DFT results

## the aqueous equilibrium [Cu(NH3)(H2O)2]⁺ + NH3 ⇌ [Cu(NH3)2]⁺ + 2 H2O
PBE0-D3(BJ)/SMD//B3LYP-D4 with no outer waters results
remark: the same calculation in ωB97M-V/SMD missed its lab check; the method's mean absolute error on like measurements is 8.8 log units
log10 of the binding constant at 25 °C: 9.4

## reaction [Pt(H$_2$O)$_4$]²⁺ + C$_3$H$_3$N$_2$⁻ ⇌ [Pt(C$_3$H$_4$N$_2$)(OH)(H$_2$O)$_2$]⁺ + H$_2$O in aqueous solution, ligand, in any protonation state: pyrazole
ωB97M-V/SMD//B3LYP-D4 with no outer waters results
remark: this method missed its lab check; the method's mean absolute error on like measurements is 8.1 log units
log10 of the binding constant at 25 °C: 33.5
standard Gibbs energy of reaction at 25 °C: -191.3 kJ/mol

## reaction [Al(H$_2$O)$_6$]³⁺ + C$_5$H$_7$NO$_4$²⁻ ⇌ [Al(C$_5$H$_8$NO$_4$)(OH)(H$_2$O)$_4$]⁺ + H$_2$O in aqueous solution, ligand, in any protonation state: L-glutamate
PBE0-D3(BJ)/SMD//B3LYP-D4 with no outer waters results
remark: the same calculation in ωB97M-V/SMD missed its lab check; the method's mean absolute error on like measurements is 8.8 log units
log10 of the binding constant at 25 °C: 28.9

## [Al(H$_2$O)$_6$]^3+ + C$_7$H$_5$O$_2$^- <=> [Al(C$_7$H$_5$O$_2$)(H$_2$O)$_5$]^2+ + H$_2$O (aqueous), ligand, in any protonation state: benzoate
DLPNO-CCSD(T)/CBS//B3LYP-D4 plus ωB97M-V/SMD solvation with no outer waters results
remark: the same calculation in ωB97M-V/SMD missed its lab check; the method's mean absolute error on like measurements is 9.5 log units
log10 of the binding constant at 25 °C: 12.5

## reaction [Ni(H$_2$O)$_6$]²⁺ + C$_2$H$_4$NO$_2$⁻ ⇌ [Ni(C$_2$H$_4$NO$_2$)(H$_2$O)$_4$]⁺ + 2 H$_2$O in aqueous solution, ligand, in any protonation state: glycinate
LC-ωPBE-D3(BJ)/SMD//B3LYP-D4 with no outer waters results
remark: the same calculation in ωB97M-V/SMD missed its lab check; the method's mean absolute error on like measurements is 8.8 log units
log10 of the binding constant at 25 °C: 17.1

## reaction [Co(H$_2$O)$_6$]²⁺ + C$_4$H$_{13}$N$_3$ ⇌ [Co(C$_4$H$_{13}$N$_3$)(H$_2$O)$_3$]²⁺ + 3 H$_2$O in aqueous solution, ligand, in any protonation state: diethylenetriamine
ωB97M-V/SMD//B3LYP-D4 with no outer waters results
remark: this method missed its lab check; the method's mean absolute error on like measurements is 8.1 log units
log10 of the binding constant at 25 °C: 18.4
standard Gibbs energy of reaction at 25 °C: -105.1 kJ/mol

## reaction [Cu(H$_2$O)$_4$]⁺ + NH$_2$OH ⇌ [Cu(NH$_2$OH)(H$_2$O)$_3$]⁺ + H$_2$O in aqueous solution, ligand, in any protonation state: hydroxylamine
ωB97M-V/C-PCM//B3LYP-D4 with no outer waters results
remark: the same calculation in ωB97M-V/SMD missed its lab check
log10 of the binding constant at 25 °C: 4.2

## aqueous ligand substitution [SnF$_2$(H$_2$O)] + F⁻ → [SnF$_3$]⁻ + H$_2$O
DLPNO-CCSD(T)/CBS//B3LYP-D4 plus ωB97M-V/SMD solvation with no outer waters results
remark: the same calculation in ωB97M-V/SMD missed its lab check; the method's mean absolute error on like measurements is 9.5 log units
log10 of the binding constant at 25 °C: 17.8

## ligand substitution in water (C$_6$H$_4$O$_2$²⁻ + [Ru(H$_2$O)$_6$]³⁺ ⇌ [Ru(C$_6$H$_4$O$_2$)(H$_2$O)$_4$]⁺ + 2 H$_2$O), ligand, in any protonation state: catecholate
r2SCAN-D4/SMD//B3LYP-D4 with 12 explicit outer waters results
remark: the same calculation in ωB97M-V/SMD missed its lab check; the method's mean absolute error on like measurements is 1.9 log units
log10 of the binding constant at 25 °C: 23.2

## reaction [Hg(NH$_3$)(H$_2$O)$_5$]²⁺ + NH$_3$ ⇌ [Hg(NH$_3$)$_2$(H$_2$O)$_2$]²⁺ + 3 H$_2$O in aqueous solution
ωB97M-V/SMD//B3LYP-D4 with 12 explicit outer waters results
remark: this method missed its lab check; the method's mean absolute error on like measurements is 1.8 log units
log10 of the binding constant at 25 °C: 8.6
standard Gibbs energy of reaction at 25 °C: -49.3 kJ/mol

## the aqueous equilibrium [PdCl3(H2O)]⁻ + Cl⁻ ⇌ [PdCl4]²⁻ + H2O
PBE0-D3(BJ)/SMD//B3LYP-D4 with 12 explicit outer waters results
remark: the same calculation in ωB97M-V/SMD missed its lab check; the method's mean absolute error on like measurements is 2.2 log units
log10 of the binding constant at 25 °C: -2.3

## reaction [Zn(NH$_3$)$_3$(H$_2$O)$_3$]²⁺ + NH$_3$ ⇌ [Zn(NH$_3$)$_4$]²⁺ + 3 H$_2$O in aqueous solution
r2SCAN-D4/SMD//B3LYP-D4 with no outer waters results
remark: the same calculation in ωB97M-V/SMD missed its lab check; the method's mean absolute error on like measurements is 8.8 log units
log10 of the binding constant at 25 °C: 7.8

## aqueous equilibrium [In(H2O)6]³⁺ + C10H12N2O8⁴⁻ ⇌ [In(C10H12N2O8)(H2O)2]⁻ + 4 H2O, ligand, in any protonation state: ethylenediaminetetraacetate
ωB97M-V/C-PCM//B3LYP-D4 with no outer waters results
remark: the same calculation in ωB97M-V/SMD missed its lab check
log10 of the binding constant at 25 °C: 87.0

## aqueous equilibrium [ZnF3(H2O)2]⁻ + F⁻ ⇌ [ZnF4]²⁻ + 2 H2O
ωB97M-V/SMD//B3LYP-D4 with no outer waters results
remark: this method missed its lab check; the method's mean absolute error on like measurements is 8.1 log units
log10 of the binding constant at 25 °C: 11.3
standard Gibbs energy of reaction at 25 °C: -64.6 kJ/mol

## aqueous-phase conversion of [Co(H$_2$O)$_6$]³⁺ to [Co(C$_5$H$_7$O$_2$)(H$_2$O)$_4$]²⁺ by uptake of C$_5$H$_7$O$_2$⁻ and loss of 2 H$_2$O, ligand, in any protonation state: acetylacetonate
PBE0-D3(BJ)/SMD//B3LYP-D4 with 12 explicit outer waters results
remark: the same calculation in ωB97M-V/SMD missed its lab check; the method's mean absolute error on like measurements is 2.2 log units; a ligand is largely a radical, so the oxidation state is only formal
log10 of the binding constant at 25 °C: 19.3

## reaction [Fe(H$_2$O)$_6$]²⁺ + C$_5$H$_7$O$_2$⁻ ⇌ [Fe(C$_5$H$_7$O$_2$)(H$_2$O)$_4$]⁺ + 2 H$_2$O in aqueous solution, ligand, in any protonation state: acetylacetonate
r2SCAN-D4/SMD//B3LYP-D4 with 12 explicit outer waters results
remark: the same calculation in ωB97M-V/SMD missed its lab check; the method's mean absolute error on like measurements is 1.9 log units
log10 of the binding constant at 25 °C: 11.8